DFT results

At the r2SCAN level, ordered Li0.5Na0.5NbO3 in Pmm2 shows an E_form of -2.72 eV per atom.
According to optB88-vdW, Zr6HfAl in P-6m2 has an E_form of -0.13 eV per atom.
According to r2SCAN+rVV10, ZnGa2S4 in C2/m has an E_form of -0.88 eV per atom.
At the MS2 level, BaAl2AgGe in I4mm (remark: doubtful: it includes the strain energy of another functional's geometry) shows an E_form of -0.38 eV per atom.
At the r2SCAN level, boron subarsenide (B6As) shows an E_form of -0.21 eV per atom.
At the MACE-MPA-0+D3(BJ) (machine-learned potential) level, ordered CuScSe0.5S0.5Te in C2 shows an E_form of -0.93 eV per atom.
At the BEEF-vdW level, Rb2CdF2I2 in I4/mmm shows an E_form of -1.99 eV per atom.
According to r2SCAN-L, Ti4TaWAl6 in C2/m has an E_form of -0.35 eV per atom.
At the LDA level, As2Te2Se in P2_1/m shows an E_form of 0.03 eV per atom.
At the r2SCAN-L level, BaSrN2Cl in P-1 shows an E_form of -1.36 eV per atom.
According to SCAN, ordered Ga0.5Al0.5Sb in Pmc2_1 (remark: doubtful: it includes the strain energy of another functional's geometry) has an E_form of -0.18 eV per atom.
At the HSE06 level, Au2SiSb in R-3m shows an E_form of 0.14 eV per atom.
At the rVV10 level, MgBePb2As4 in I-4 shows an E_form of -0.06 eV per atom.
According to r2SCAN, MgBe4S2Se3 in R3m has an E_form of -1.10 eV per atom.
At the MS0 level, AgHg2InSe4 in I-42m shows an E_form of -0.32 eV per atom.
At the r2SCAN level, Cr5W in C2/m (remark: doubtful: it includes the strain energy of another functional's geometry) shows an E_form of 0.29 eV per atom.
At the LAK level, Be3CdS2Se2 in R3m (remark: doubtful: it includes the strain energy of another functional's geometry) shows an E_form of -0.86 eV per atom.
At the r2SCAN+rVV10 level, La2Fe2Si2C in C2/m shows an E_form of -0.52 eV per atom.
At the rVV10 level, SrTaP2O8 in C2/m (remark: doubtful: it includes the strain energy of another functional's geometry) shows an E_form of -2.67 eV per atom.
At the HSE06 level, LaPdGa3 in I4mm shows an E_form of -0.87 eV per atom.
At the r2SCAN+D3(BJ) level, TaMo3S4Se4 in P3m1 shows an E_form of -0.91 eV per atom.
According to PBEsol, ordered PbHg0.5Zn0.5S2 in P3m1 has an E_form of -0.38 eV per atom.
At the HSE06 level, MoTe3S8 in R-3m (remark: doubtful: it includes the strain energy of another functional's geometry) shows an E_form of 0.00 eV per atom.
According to LDA, Ga2Al2PN3 in R3m has an E_form of -0.90 eV per atom.
At the PBEsol level, LaHfTaO6 in P42nm shows an E_form of -3.26 eV per atom.
According to PET-OMAD-S (machine-learned potential), Sc3AuIn2Al3 in P-62m has an E_form of -0.54 eV per atom.
At the LDA level, ZnRh2Pt in I4/mmm (remark: doubtful: it includes the strain energy of another functional's geometry) shows an E_form of -0.21 eV per atom.
At the PBEsol level, CdTlF6 in R-3 shows an E_form of -1.63 eV per atom.
According to MACE-MPA-0 (machine-learned potential), Mg5HgO6 in P4/mmm has an E_form of -2.30 eV per atom.
At the r2SCAN level, Sc2InAlN4 in C2/m shows an E_form of -1.36 eV per atom.
At the rVV10 level, TeOF2 in Pca21 shows an E_form of -1.75 eV per atom.
According to LAK, RbLiMgS2 in I-4m2 has an E_form of -1.61 eV per atom.